NaCaMo2O6 (sodium calcium molybdenum oxide) (Pmc2_1, #26)
functional: r2SCAN
mass per unit volume: 5.06 g cm⁻³
signed distance to the hull of all other phases (positive above): 26 meV atom⁻¹
cohesive energy Ec: 5.56 eV atom⁻¹
density of states at the Fermi energy: 0.19 per eV per atom

NdInTe2 (R-3m)
functional: r2SCAN+rVV10
mass per unit volume: 6.09 g cm⁻³
density of states at the Fermi energy: 0.021 per eV per atom

Ba3CoO5 (barium cobalt oxide) (I4/mcm, #140)
functional: r2SCAN+U
mass per unit volume: 5.92 g cm⁻³

AgInS2 (I-4m2)
functional: PBE
mass per unit volume: 2.25 g cm⁻³
signed distance to the hull of all other phases (positive above): 250 meV atom⁻¹
cohesive energy Ec: 2.93 eV atom⁻¹
measured: AgInS2 (chalcopyrite, I-42d): density 5 g/cm³ (X-ray)

KCN (Cc)
functional: r2SCAN
mass per unit volume: 1.60 g cm⁻³
signed distance to the hull of all other phases (positive above): 123 meV atom⁻¹
cohesive energy Ec: 4.79 eV atom⁻¹
measured: KCN (Fm-3m): density 1.5 g/cm³ (298 K)

La2FeGaN4 (lanthanum iron gallium nitride) (C2, #5)
functional: r2SCAN+rVV10
mass per unit volume: 6.70 g cm⁻³
signed distance to the hull of all other phases (positive above): 203 meV atom⁻¹
cohesive energy Ec: 5.37 eV atom⁻¹

MnRhPd (P4/nmm)
functional: r2SCAN
mass per unit volume: 10.28 g cm⁻³
cohesive energy Ec: 4.58 eV atom⁻¹
density of states at the Fermi energy: 0.873 per eV per atom

calcium magnesium silicide (Pnma, #62)
functional: LAK
mass per unit volume: 2.27 g cm⁻³
signed distance to the hull of all other phases (positive above): -77 meV atom⁻¹

CsTl2CrTe3 (Pm)
functional: r2SCAN
mass per unit volume: 5.71 g cm⁻³
signed distance to the hull of all other phases (positive above): 61 meV atom⁻¹
cohesive energy Ec: 2.73 eV atom⁻¹

hafnium monoboride (Pbam, #55)
functional: PBE
mass per unit volume: 11.95 g cm⁻³
signed distance to the hull of all other phases (positive above): 28 meV atom⁻¹
cohesive energy Ec: 7.06 eV atom⁻¹
density of states at the Fermi energy: 0.49 per eV per atom
measured: HfB (phase not stated): density 12.8 g/cm³

intermetallic ScIr2Ga (Fm-3m, #225)
functional: PBE
mass per unit volume: 13.51 g cm⁻³
signed distance to the hull of all other phases (positive above): -64 meV atom⁻¹
cohesive energy Ec: 6.13 eV atom⁻¹
density of states at the Fermi energy: 0.09 per eV per atom

CoMn2NbO6 (R3)
functional: r2SCAN
mass per unit volume: 5.48 g cm⁻³
cohesive energy Ec: 5.60 eV atom⁻¹

KLiSe (potassium lithium selenide) (P4/nmm, #129)
functional: r2SCAN
mass per unit volume: 2.84 g cm⁻³
signed distance to the hull of all other phases (positive above): -48 meV atom⁻¹
cohesive energy Ec: 3.06 eV atom⁻¹

Nb3Co10Al8Ge3 (niobium cobalt aluminum germanide) (P-4m2, #115)
functional: r2SCAN
mass per unit volume: 6.81 g cm⁻³
cohesive energy Ec: 4.91 eV atom⁻¹
density of states at the Fermi energy: 0.246 per eV per atom

Li3Ni4O7 (lithium nickel oxide) (R3, #146)
functional: r2SCAN+U+rVV10
mass per unit volume: 5.20 g cm⁻³
signed distance to the hull of all other phases (positive above): 23 meV atom⁻¹

intermetallic KAu4In4 (I4/m, #87), spin-unpolarized
functional: r2SCAN
mass per unit volume: 9.24 g cm⁻³
cohesive energy Ec: 2.93 eV atom⁻¹
density of states at the Fermi energy: 0.37 per eV per atom

NaMnVO4 (sodium manganese vanadium oxide) (Cmcm, #63)
functional: r2SCAN+U
mass per unit volume: 3.47 g cm⁻³
signed distance to the hull of all other phases (positive above): 62 meV atom⁻¹

Cu2ScInS4 (copper scandium indium sulfide) (I-42m, #121)
functional: r2SCAN
mass per unit volume: 4.10 g cm⁻³
signed distance to the hull of all other phases (positive above): 83 meV atom⁻¹
cohesive energy Ec: 4.24 eV atom⁻¹

Cs2NiAs2 (cesium nickel arsenide) (Pnma, #62)
functional: r2SCAN
mass per unit volume: 4.70 g cm⁻³
signed distance to the hull of all other phases (positive above): 13 meV atom⁻¹
cohesive energy Ec: 2.88 eV atom⁻¹

NaFeO3 (sodium iron oxide) (Fd-3m, #227)
functional: r2SCAN+U
mass per unit volume: 3.73 g cm⁻³

spinel zinc thioaluminate
functional: PBEsol
mass per unit volume: 3.32 g cm⁻³
measured: density 3.3 g/cm³ (spinel)

Ca2LuSbO6 (P2_1/c, #14)
functional: PBE
mass per unit volume: 5.96 g cm⁻³
cohesive energy Ec: 5.60 eV atom⁻¹

Fe2IrP (iron iridium phosphide) (I-4, #82)
functional: r2SCAN
mass per unit volume: 11.07 g cm⁻³
signed distance to the hull of all other phases (positive above): 195 meV atom⁻¹
cohesive energy Ec: 5.16 eV atom⁻¹
density of states at the Fermi energy: 0.50 per eV per atom

intermetallic La2MgCo6 (I4_1/amd, #141)
functional: PBE
mass per unit volume: 7.76 g cm⁻³
signed distance to the hull of all other phases (positive above): 47 meV atom⁻¹
cohesive energy Ec: 4.48 eV atom⁻¹
density of states at the Fermi energy: 1.07 per eV per atom